Simulation summary

formula & symmetry & system & functional & remark & result \\
\hline
Ta$_4$V$_2$C$_3$ & P3m1, No. 156 & neutral vacancy on the C sublattice ($\mathrm{v_{C}}$) (site 2 of 3), relative to the pure elements, supercell of 36 atoms & SevenNet-0 (machine-learned potential) & - & formation energy E$_f$ 1.78 eV \\
Y2ScAs2 & P4/mbm & neutral As interstitial, 30-atom cell, from the pure elements & r²SCAN+SOC & doubtful: it includes the strain energy of another functional's geometry & formation energy E$_f$ -1.47 eV \\
3R-AgAlO$_2$ & - & Cd at the Ag position (CdAg), site fraction 1/7 & r2SCAN meta-GGA & - & substitutional energy 0.34 eV \\
Co$_8$BC$_3$ & C2/m, No. 12 & - & r2SCAN meta-GGA & doubtful: the cells may be in different spin or electronic states, so their differences needn't come from the stated change & arithmetic mean of the Voigt and Reuss shear moduli 80.74 GPa; Young's modulus E in the Hill approximation 216.1 GPa \\